Within DFT (r2SCAN), Ti₈C₅O₃ in R-3m, no. 166 is found to have a shear modulus of 172 GPa, a Young's modulus of 419 GPa, a Poisson ratio of 0.22, a density of 5.10 g/cm³, a hydrostatic bulk modulus of 250 GPa and a universal anisotropy index of 0.01. Within DFT (r2SCAN), SrPt₂GeSi in P4/nmm, no. 129 is found to have a shear modulus of 31.5 GPa, a Young's modulus of 86.3 GPa, a Poisson ratio of 0.37, a density of 10.1 g/cm³, a hydrostatic bulk modulus of 112 GPa and a universal anisotropy index of 5.0. hafnium titanium copper silicide (Hf₂TiCu₄Si₄) in Immm, no. 71 was studied in DFT (r2SCAN), where its shear modulus equals 91.2 GPa, its Young's modulus equals 230 GPa, its Poisson ratio equals 0.26, its density equals 8.18 g/cm³, its hydrostatic bulk modulus equals 160 GPa and its universal anisotropy index equals 0.27. barberiite (NH₄BF₄) was studied in r2SCAN+rVV10, where its shear modulus equals 10.3 GPa, its Young's modulus equals 27.2 GPa, its Poisson ratio equals 0.32, its density equals 2.06 g/cm³, its hydrostatic bulk modulus equals 25.1 GPa and its universal anisotropy index equals 1.6. Experimentally, NH4BF4 (Pnma) has a density of 1.871 g/cm³ (orthorhombic, 288 K) and a bulk modulus of 15.7 GPa. the Mg-Ir-Cu compound Mg₃Ir₂Cu in Cmmm, no. 65 was studied in DFT (r2SCAN), where its shear modulus equals 65.6 GPa, its Young's modulus equals 168 GPa, its Poisson ratio equals 0.28, its density equals 9.76 g/cm³, its hydrostatic bulk modulus equals 128 GPa and its universal anisotropy index equals 1.1. Within DFT (r2SCAN), ordered Mg₀.₂₅Zn₀.₇₅F₂ in Cm, no. 8 is found to have a shear modulus of 19.7 GPa, a Young's modulus of 55.0 GPa, a Poisson ratio of 0.40, a density of 3.89 g/cm³, a hydrostatic bulk modulus of 88.8 GPa and a universal anisotropy index of 1.7. RbEr(SeO₃)Cl₂ in P2₁/c, no. 14 was studied in DFT (r2SCAN), where its shear modulus equals 14.5 GPa, its Young's modulus equals 37.4 GPa, its Poisson ratio equals 0.29, its density equals 3.95 g/cm³, its hydrostatic bulk modulus equals 24.3 GPa and its universal anisotropy index equals 4.6. Within DFT (r2SCAN), TmNi4In in F-43m is found to have a shear modulus of 63.3 GPa, a Young's modulus of 167 GPa, a Poisson ratio of 0.32, a density of 10.3 g/cm³, a hydrostatic bulk modulus of 154 GPa and a universal anisotropy index of 0.19. Within DFT (r2SCAN), zirconium zinc silicide (Zr₂ZnSi) in Amm2, no. 38 is found to have a shear modulus of 83.2 GPa, a Young's modulus of 206 GPa, a Poisson ratio of 0.24, a density of 6.23 g/cm³, a hydrostatic bulk modulus of 131 GPa and a universal anisotropy index of 0.74. CaVF6 in P-1 was studied in r2SCAN+U, where its shear modulus equals 14.6 GPa, its Young's modulus equals 27.5 GPa, its Poisson ratio equals -0.05, its density equals 2.83 g/cm³, its hydrostatic bulk modulus equals 4.9 GPa and its universal anisotropy index equals 8.4. Within r2SCAN+U, strontium manganese iron oxide (Sr₃MnFeO₇) in I4mm, no. 107 is found to have a shear modulus of 88.4 GPa, a Young's modulus of 220 GPa, a Poisson ratio of 0.25, a density of 5.48 g/cm³, a hydrostatic bulk modulus of 145 GPa and a universal anisotropy index of 0.05. AgInTeSe in I2₁2₁2₁, no. 24 was studied in r2SCAN+rVV10, where its shear modulus equals 12.8 GPa, its Young's modulus equals 35.3 GPa, its Poisson ratio equals 0.38, its density equals 5.86 g/cm³, its hydrostatic bulk modulus equals 48.0 GPa and its universal anisotropy index equals 1.0.